First-principles data

Compound	Space group	Case	Theory	Remark	Formation energy per atom [eV per atom]
Ti$_6$VCrMn$_8$	I4/mmm	-	PBEsol	-	-0.27
P$_{13}$C$_2$	R$\bar{3}$m	-	LAK	-	0.91
Sr$_2$V$_3$O$_8$	C2/m	-	r²SCAN	-	-2.93
Sb3S4	C2/m	-	r2SCAN+rVV10	-	-0.21
MnTiZr6	P-6m2	-	SCAN+rVV10	doubtful: it includes the strain energy of another functional's geometry	0.02
Pb$_2$Sn$_2$MgS$_5$	R3m	-	PET-OMat-S (machine-learned potential)	-	-0.64
Ca$_2$SnO$_4$	Pnma	-	MACE-MPA-0 (machine-learned potential)	-	-2.55
Ti$_3$S$_4$SeTe	P3m1	-	r2SCAN-L	doubtful: it includes the strain energy of another functional's geometry	-1.31
CoInAlSe4	I-4	-	HSE06	-	-0.84
Ti$_2$RuCoSb$_2$	R3m	-	SevenNet-0 (machine-learned potential)	-	-0.57
BaRu$_2$Ga$_5$	Immm	-	PBEsol	-	-0.33
BiOI	-	sheet	r²SCAN	-	-1.14